First-principles data

MoO2I2* dissociation to MoO2I* + I* on C/Mo(110) with 8.9 C atoms/nm², 1.12 nm² surface supercell
functional: rev-vdW-DF2
remark: this method puts whole depositions too far uphill; the surface itself rearranges; the layer rearranges into a higher form than its reference, and a lower one may exist; it may split as it lands; the layer has a lower arrangement that the search missed; may include a further rebuilding of the surface
reaction energy with each species adsorbed separately: -0.31 eV

RhCl(CO)* dissociation into RhCl* and CO* on Rh(100)
functional: RPBE//rev-vdW-DF2
remark: this method puts whole depositions too far uphill
reaction energy with each species adsorbed separately: -0.09 eV

the reaction ZrCpCl3* + SiCl3* → ZrCpCl2* + SiCl4* on Si-terminated ZrSi2(021) (axes c < a < b)
functional: rev-vdW-DF2
remark: this method puts whole depositions too far uphill
reaction energy with each species adsorbed separately: 0.65 eV

SiI3OCH(CH3)2(ads) → SiI2OCH(CH3)2(ads) + I(ads) on C54-TiSi2(131) (Si/Ti termination, a < b < c)
functional: r2SCAN+rVV10//rev-vdW-DF2
remark: not checked against measurements; an adsorbate has partly split
reaction energy with each species adsorbed separately: -1.32 eV

surface decomposition of AlH3Cl* to AlH2Cl* + H* on the Al termination of NiAl(100)
functional: rev-vdW-DF2
remark: this method puts whole depositions too far uphill
reaction energy with each species adsorbed separately: 0.01 eV

sp²-bonded a-BN, reaction B-N + HBr → B-Br + H-N of one molecule with one B-N bond, single reaction site picked for a low TS: breaking bond 1.44 Å, first shell of attacked B 3 N, first shell of leaving N 3 B, angles to the bond at leaving atom 106° and 112°
functional: r2SCAN+rVV10
remark: this method missed its lab check on reaction energies; the glass is a bond-switching model; the molecule falls apart with no barrier; the attacked bond doesn't fully break
product-state energy with the free molecule plus empty glass as the zero of energy (negative = more stable): -1.22 eV

bare Ti(0001), reaction WCl5 → WCl4* + Cl* (dissociative adsorption), 1.19 nm² cell
functional: rev-vdW-DF2//r2SCAN+rVV10
remark: not checked against measurements; its electronic state is in doubt; r2SCAN+rVV10's magnetism here may be an artefact
reaction energy relative to the separated reactants: -8.61 eV
best-site reaction energy, separated reactants to product (best of the sites found): -9.74 eV

Ti(CH3)_ads → Ti_ads + CH3_ads step on the Si/Ti-terminated Ti5Si3(0001) surface
functional: RPBE//rev-vdW-DF2
remark: this method puts whole depositions too far uphill; the program warned about an electronic state
reaction energy with each species adsorbed separately: -0.36 eV

the reaction MoBr4* + Si* → MoBr3* + SiBr* on Si-terminated Mo3Si(110) precovered with 17.7 Si per nm², 1.35 nm² cell
functional: optB88-vdW//rev-vdW-DF2
remark: this method puts whole depositions too far uphill; the surface itself rearranges; an adsorbed state may be short-lived; the search may have missed a lower arrangement of the layer
reaction energy with each species adsorbed separately: -1.20 eV

SiH3CH3(ads) → SiH2CH3(ads) + H(ads) on MoSi2(112) (tetragonal, Si termination, I precoverage 5.6 nm⁻²), 1.24 nm² surface supercell
functional: RPBE//rev-vdW-DF2
remark: not checked against measurements; the surface itself rearranges; the layer rearranges into a higher form than its reference, and a lower one may exist; the search may have missed a lower arrangement of the layer
reaction energy with each species adsorbed separately: 0.91 eV

the reaction CNH* → NH* + C* on Al/Cu-terminated η2-CuAl(001) (axes b < c < a)
functional: r2SCAN+rVV10//rev-vdW-DF2
remark: not checked against measurements
reaction energy with each species adsorbed separately: -0.03 eV

H2* → 2 H* on the (110) facet of Al3Ta, Al-terminated and precovered with 10.0 C per nm², 1.4 nm² surface supercell
functional: optB88-vdW//rev-vdW-DF2
remark: not checked against measurements; the surface itself rearranges; the layer rearranges into a lower form than its reference; may include a further rebuilding of the surface; the products may have a lower form, or attract
reaction energy with each species adsorbed separately: -0.76 eV

vitreous Ga2O3, reaction Ga-O + NH3 → Ga-NH2 + H-O of one molecule with one Ga-O bond, scission of a representative 2.01 Å bond, with 6 O around the attacked gallium and 3 Ga around the leaving oxygen, whose other bonds lie 112° and 136° from it
functional: rev-vdW-DF2 on r2SCAN+rVV10 geometries
remark: the same calculation in r2SCAN+rVV10 missed its lab check on reaction energies; a learned potential made the glass; other bonds change too; the search is unsure in glasses with a metal; includes a lasting rearrangement of the glass
product-state energy with the free molecule plus empty glass as the zero of energy (negative = more stable): 1.70 eV

*Si3H8 → *SiH3SiH2 + *SiH3 on CoSi(100) (Co/Si-terminated, Si precoverage 13.7 nm⁻²), 1.17 nm² surface supercell
functional: RPBE//rev-vdW-DF2
remark: not checked against measurements
reaction energy with each species adsorbed separately: -1.55 eV

hydroxylated tetragonal SrTiO3(001), SrO-ended, with 3.3 OH that bridge two Sr and 3.3 lattice OH per nm², etch step HCl(g) → Cl (on 2 Sr) + H (on 1 OH), with the surface's Sr-O parted (HCl splitting its H-Cl bond, starting over Sr and O), 1.21 nm² cell
functional: rev-vdW-DF2//r2SCAN+rVV10
remark: not checked against measurements; the surface is metastable, as it has a lower form
reaction energy from the separated reactants to the product: -1.57 eV
energy of the lowest-lying product found for the same dissociation relative to the separated reactants (connectivity may differ from that written): -1.92 eV

surface reaction CH3CHCH2_ads → CH2CHCH2_ads + H_ads on single-crystal Pt(111)
functional: RPBE//rev-vdW-DF2
remark: not checked against measurements
reaction energy with each species adsorbed separately: 0.09 eV